Computed values

Crystal	Space group	System	Theory	Calculated band gap [eV]
AlGa2InO6	R3	at 6 GPa	PBE0@PBE	5.3